Calculated properties

Calculations on neutral antisite Ga on the Sb sublattice (site 1 of 2) in As₅Ga₇Sb₂ [P1] (supercell of 28 atoms) with TM yield a calculated ε(lowest unoccupied) − ε(highest occupied) of 0.000 eV.